r²SCAN+rVV10 run on Pmmn TaNi3(001) on C2/m CuAl(10-1) finished: interface separation energy = 4.15 J/m², d_min (film–substrate) = 2.26 Å, work function difference (TaNi3 minus CuAl) = 0.438 eV
DFT-r2SCAN run on Ge2PrRh2 (I4/mmm), (105) slab finished: WF = 3.81 eV
r²SCAN+rVV10 with HSE06 band edges run on rhombohedral gallium oxide (0001) covered by ruthenium(10-11), coincidence cell 2 (remark: this method failed a lab check: a barrier's change between two metals on one substrate) finished: n-type Schottky barrier height = 1.24 eV, p-type Schottky barrier height = 3.40 eV
r²SCAN+rVV10 run on monolayer MoSi2N4/palladium(111) finished: unrelaxed work of separation W_sep = 0.638 J/m², equilibrium interlayer distance deq = 2.75 Å, contact work function = 5.30 eV, sheet-induced vacuum level shift = -1.10 eV
r²SCAN+rVV10 with HSE06 band edges run on magnesium germanium phosphide (110) covered by aluminum(100) (remark: this method failed a lab check: a barrier's change between two metals on one substrate) finished: n-type Schottky barrier height = 0.727 eV, p-type Schottky barrier height = 1.36 eV
r²SCAN+rVV10 run on platinum(111)/magnesium heptaboride (011) interface (remark: this method failed a lab check: work of separation) finished: interface separation energy = 3.91 J/m²
r²SCAN+rVV10 run on copper(100)/InGaP2(001) [zincblende (100)] interface (remark: this method failed a lab check: work of separation) finished: interface separation energy = 1.80 J/m²
r²SCAN+rVV10 run on bilayer FeBr3 finished: separation work = 0.202 J/m², interlayer sliding stiffness = 9.99 GPa/nm, interlayer gap between outermost atomic planes = 3.24 Å
a dielectric-dependent hybrid+SOC run on β-Al0.25In0.25Ga1.5O3/β-AlInxGa1−xO3 (x = 0.5), (001) orientation, at the in-plane lattice constant of β-AlIn0.5Ga0.5O3 finished: conduction band offset ΔEc (positive if lower in β-Al0.25In0.25Ga1.5O3) = 0.157 eV, calculated energy gap of β-Al0.25In0.25Ga1.5O3 = 4.93 eV, calculated energy gap of β-AlIn0.5Ga0.5O3 = 5.13 eV
r²SCAN+rVV10 with HSE06 band edges run on molybdenum trioxide (100) covered by Zr5Si3(10-10) (remark: this method failed a lab check: a barrier's change between two metals on one substrate) finished: n-type Schottky barrier height = 0.172 eV, p-type Schottky barrier height = 3.03 eV
r²SCAN+rVV10 run on Pm-3m Ni3Si(111) on Fm-3m Cu(100), fit 4 finished: interface separation energy = 3.62 J/m², d_min (film–substrate) = 2.33 Å, work function difference (Ni3Si minus Cu) = 0.496 eV
HSE06+SOC run on AlAs0.75Sb0.25/Al0.9375Ga0.0625As0.5Sb0.5 on GaAs0.5Sb0.5(001) finished: conduction band offset ΔEc (positive if lower in AlAs0.75Sb0.25) = 0.243 eV, valence band offset ΔEv (positive if lower in Al0.9375Ga0.0625As0.5Sb0.5) = -0.182 eV, calculated energy gap of AlAs0.75Sb0.25 = 1.51 eV, calculated energy gap of Al0.9375Ga0.0625As0.5Sb0.5 = 1.57 eV